At the HSE06 on r²SCAN+rVV10 geometries level, Pca2₁ ZrO2 with 12.5% Ti on the cation sites (zero pressure, single Zr28Ti4O64 SQS realization, lowest switching path found with all atoms free to move independently, 32 f.u.) shows a calculated energy band gap (at the transition state) of 4.95 eV.
According to PBE0-D3(BJ), the gas-phase reaction Fe(thd)3 → Fe(thd)2 + thd (thd: 2,2,6,6-tetramethyl-3,5-heptanedionato) (remark: a ground state's spin is unsure) has a reactant Fe-O distance to the leaving group of 2.035 Å, a total bond order to the leaving ligand (Wiberg-Mayer analysis) of 0.59, a net Bader charge on the leaving group in the reactant of -0.69 e and an unrelaxed electronic dissociation energy of 374 kJ mol⁻¹.
According to HSE06 (partly with r²SCAN force constants) + T-matrix and Boltzmann transport, tin substituting for magnesium (Sn_Mg) in cubic magnesium oxide (No. 225) (neutral charge state, defect density 1×10²⁰ cm⁻³) (remark: the same calculation in r2SCAN missed its lab check) has a phonon thermal conductivity at room temperature with the defect's mass mismatch but unchanged force constants of 44.3 W/m-K and a lattice thermal conductivity at room temperature with defect scattering from force-constant changes only of 40.9 W/m-K.
At the PBEsol ΔSCF on r²SCAN+rVV10 geometries level, a B atom (bonded to 3 F, and to O of the surface) of intact adsorbed BF3 on clean α-Al2O3(0001) surface (adsorbed at a surface density of 0.73 × 10¹⁴ per cm²) (remark: its lab check passed, but had no case like this; partly dissociated, with a bond stretched by over 18%) shows a B 1s binding energy (referenced to the vacuum level of the adsorbate-free surface, calibrated to one measured line) of 199.56 eV.
At the rev-vdW-DF2 level, solid In2(C7H17N2O)2(Me)4 (C7H17N2O has SMILES CN(C)CC([O-])CN(C)C) (molecular crystal, space group P-1, 1 formula unit per primitive cell, an ordered model of a disordered crystal) (remark: this method missed its lab check on differences between like compounds; melting and decomposition are ignored; this method overstates metal-organics' vapor pressures, on average over tenfold; a very soft mode may overstate the entropy and pressure; this functional's sublimation energies depend on the pseudopotentials) shows a log10 of the vapor pressure in Pa at 25 °C of -6.9, a log10 of the vapor pressure in Pa at 150 °C of 0.3, a log10 of the vapor pressure in Pa at 200 °C of 2.1, a log10 of the vapor pressure in Pa at 250 °C of 3.5 and a temperature giving 1 Torr saturation vapor pressure over the solid of 475 K.
At the PBEsol at r²SCAN's lattice level, a vacancy neighboring an interstitial hydrogen atom (Va_Si–H_i) in diamond cubic silicon (C3v-symmetric defect, net charge +1) shows a length of the H–Si bond at the defect center in a supercell of 64 lattice sites with single-k-point sampling of 1.514 Å.
According to RPBE, the jump of one solute Mn atom into a neighboring Ru vacancy in Ru (P63/mmc) (2.64 Å jump with fractional vector 0.33, 0.67, 0.5) (remark: not checked against measurements) has a forward hop barrier of 1.18 eV.
According to PBE0-D3(BJ), the gas-phase reaction TiF3Cl → TiF2Cl + F has a ΔH_diss(298 K) of the bond of 531.2 kJ mol⁻¹ and an entropy of reaction, ΔS_rxn (T = 298 K, P = 1 bar) of 150 J/(mol K).
According to a mean-field microkinetic model on r²SCAN+rVV10//rev-vdW-DF2 (worse than guessing on published processes), thermal ALD of Mo on Mo(110) from MoOF4, then CO (doses: 10 Pa for 2 s then 100 Pa for 10 s, with 5 s purges) (remark: this model missed its lab check; saturation is unsure, as dense layers rebuild the surface; no growth of Mo, with solid MoF3 favoured; that may be false, as this functional puts deposition too far uphill) has a net number of Mo atoms deposited per unit area per cycle at 100 °C of 0.00 atoms/nm², a net number of Mo atoms deposited per unit area per cycle at 200 °C of 0.00 atoms/nm², a net number of Mo atoms deposited per unit area per cycle at 300 °C of 0.00 atoms/nm² and a net number of Mo atoms deposited per unit area per cycle at 400 °C of 0.00 atoms/nm².
At the r²SCAN+rVV10 level, Cu/θ-TaN(0001) (single adatom, clean Ta-terminated surface) (remark: this method missed its lab check on metal adatoms; the program warned about an electronic state; the slab's magnetism may be an artefact) shows an E_ads (vs. isolated atom, negative = bound) of -4.173 eV.
At the PBE0-D3(BJ)/SMD//B3LYP-D4 with no outer waters level, the aqueous conversion of [TiO(H3SiO4)(OH)2]⁻ (tetrahedral, singlet, ligand bound by 1 O, protonated at O ×3) to [Ti(H3SiO4)(OH)4(H2O)]⁻ (octahedral, singlet, ligand bound by 1 O, protonated at O ×3) (balanced by liquid water; ligand, in any protonation state: silicate) (remark: not checked against measurements) shows a standard-state Gibbs free energy change (25 °C) of 34.0 kJ mol⁻¹.
According to rev-vdW-DF2, the elementary step SiHF2* + * → SiHF* + F* on Mo3Si(110) with Si termination (remark: this method missed its lab check) has an Ea from the adsorbed reactant of 0.46 eV.
At the DFT-r2SCAN level, interstitial Ni in Al3Ni (Pnma) (in an open site, not as a dumbbell, lowest such form found) shows a relaxation volume in a 128-site supercell of 8.8 Å³.
According to r²SCAN-D4//ωB97X-D3(BJ), gaseous Pd(PF3)3 (name: tris(trifluorophosphine)palladium) (remark: not checked against measurements) has a first vertical ionization energy of 9.38 eV, an IP_ad of 8.29 eV, a vertical electron affinity of 1.13 eV, an electron affinity (adiabatic) of 1.60 eV and an E(neutral) − E(anion) at the anion's equilibrium geometry of 1.92 eV.
At the DFT-HSE06 level, carbon substituting for oxygen neighboring germanium substituting for silicon (C_O–Ge_Si) in alpha-quartz silica (No. 154) (charge -1, spin 1/2, about C1 symmetry, nucleus: Si with 3 O at 1.63 to 1.65 Å and 1 C at 1.76 Å, 1.76 Å from the atom with the most spin) (remark: the isotropic part lacks core polarization) shows a weakest principal silicon-29 hyperfine coupling of 39.1 MHz, a ²⁹Si hyperfine parameter A2 (principal values ordered by magnitude) of 47.5 MHz and a largest-magnitude principal component of A(²⁹Si) of 49.2 MHz.
According to harmonic transition-state theory on r²SCAN+rVV10//rev-vdW-DF2, the loss of fluorine from Al(CH3CH(CH2)CH3)2F* to form Al(CH3CH(CH2)CH3)2* and F* on aluminum-terminated Al3Ta(110) (remark: the same calculation in rev-vdW-DF2 missed its lab check on barriers) has a log10(k1/s⁻¹), forward step, T = 200 °C of 5.2, a log10(k1/s⁻¹), forward step, T = 300 °C of 6.7, a log10(k1/s⁻¹), forward step, T = 400 °C of 7.7, a log10 of the reverse rate constant in s⁻¹ at 300 °C, per site at unit coverages of 12.8 and a reactive sticking coefficient at 300 °C (log10) of 0.0.